{"formula": "H8CdCuO4Cl4", "sg": "P-1, triclinic", "case": "neutral Cd interstitial (Cd_i), 36-atom supercell, elemental reference states", "xc": "HSE06", "remark": "doubtful: it includes the strain energy of another functional's geometry", "formation enthalpy [eV]": -0.54}
{"formula": "Y5Ir2", "case": "thin film exposing the (001) face, ~7 Å thick, outermost Ir replaced by Ru", "xc": "r2SCAN", "DOS near E_F (about ±0.2 eV) [states/eV per atom]": 0.844}
{"formula": "In3Se2S2", "sg": "R3m, rhombohedral", "case": "neutral vacant In site (Va_In) (site 2 of 4), 28-atom supercell, elemental reference states", "xc": "PBEsol", "formation enthalpy [eV]": 0.57}
{"formula": "ZrNiCuAl", "sg": "F-43m, cubic", "xc": "PET-OMat-S (machine-learned potential)", "frequency of the lowest Γ-point optical mode (negative values denote imaginary frequencies) [cm^-1]": 120.9}